Compound & Space group & Case & Method & Remark & Result \\
\hline
H diffusion in the W bulk & - & - & GGA-PBEsol & the same calculation in r2SCAN missed its lab check & ΔEm, H interstitial 0.21 eV \\
indium gallium oxide (amorphous, 2 In per 1 Ga) & - & O atom (of those within 4 Å) whose 1s level changes most at an O vacancy (charge 0) & LAK on r²SCAN geometries & such values missed their lab check; a learned potential made the glass; some sites may ionize in a larger cell; some sites aren't minima in HSE06; some sites include a lasting rearrangement of the glass & ¹⁷O NMR quadrupolar coupling magnitude abs(C_Q), averaged over 29 sites 3.48 MHz; smallest absolute ¹⁷O NQCC (C_Q) of 29 oxygen sites 1.69 MHz; largest absolute ¹⁷O quadrupole coupling constant C_Q among 29 sites 5.91 MHz; variability (1 SD) in the magnitude of the ¹⁷O QCC (C_Q) across 29 sites 1.06 MHz; mean magnitude of the ¹⁷O quadrupolar coupling constant C_Q over the 4 sites coordinated by 2 In and 1 Ga 4.62 MHz; mean magnitude of the ¹⁷O quadrupolar coupling constant C_Q over the 6 sites coordinated by 2 In and 2 Ga 3.37 MHz \\
indium zinc oxide (amorphous, 2 In per 1 Zn) & - & O atom (bonded to 2 In and 2 Zn; 2.90 Å from the defect) at an O vacancy (charge 0; the missing O was bonded to 1 In and 3 Zn; nearest metals Zn at 1.9 Å, In at 2.2 Å, Zn at 2.3 Å, Zn at 2.3 Å and In at 3.3 Å) & LAK on r²SCAN geometries & such values missed their lab check; a learned potential made the glass; includes a lasting rearrangement of the glass & ¹⁷O quadrupolar coupling constant C_Q 1.95 MHz \\
ZrC & Fm-3m & Ge migration by the vacancy mechanism, on Zr's site, paired with a vacancy of Zr & RPBE on r²SCAN geometries & not checked against measurements; a lower path may be missing; activation energies built on it missed their lab check & 3D migration barrier 4.65 eV; energy of the highest solute–vacancy exchange transition state above the lowest-energy solute–vacancy pair 1.42 eV \\